{"compound": "trigonal Nb5Mo", "space_group": "P-3m1, No. 164", "method": "DFT-PBEsol", "remark": "without LO-TO splitting", "ω_max(Γ) [cm⁻¹]": 235}
{"compound": "Ti3NbRu2", "space_group": "P4/mmm", "method": "DFT-r2SCAN", "remark": "without LO-TO splitting", "ω_max(Γ) [cm⁻¹]": 350}
{"compound": "monoclinic LiTi2PbO6", "space_group": "C2/c, No. 15", "method": "MACE-MPA-0 (machine-learned potential)", "remark": "without LO-TO splitting", "ω_max(Γ) [cm⁻¹]": 764}
{"compound": "tetragonal FeRh7", "space_group": "I4/mmm, No. 139", "method": "PET-OMat-S (machine-learned potential)", "remark": "without LO-TO splitting", "ω_max(Γ) [cm⁻¹]": 227}
{"compound": "gray As", "space_group": "R-3m, No. 166", "system": "under uniaxial strain of -1% in the [1-100] direction", "method": "vdW-DF3-opt2", "remark": "without LO-TO splitting", "ω_max(Γ) [cm⁻¹]": 244, "experiment": "unstrained As (A7, R-3m): highest zone-centre phonon = 257 cm⁻¹ (A1g mode, approximate, Raman spectroscopy)"}
{"compound": "orthorhombic Zr2Li3Ga", "space_group": "Fmmm, No. 69", "method": "MACE-MPA-0 (machine-learned potential)", "remark": "without LO-TO splitting", "ω_max(Γ) [cm⁻¹]": 384}
{"compound": "monoclinic C7H5IO2", "space_group": "P21, No. 4", "system": "at p = 3 GPa", "method": "HSE06+D3(BJ)", "remark": "without LO-TO splitting", "ω_max(Γ) [cm⁻¹]": 3259}
{"compound": "hexagonal Ni2PbGa2", "space_group": "P63/mmc, No. 194", "method": "MACE-MPA-0 (machine-learned potential)", "remark": "without LO-TO splitting", "ω_max(Γ) [cm⁻¹]": 185}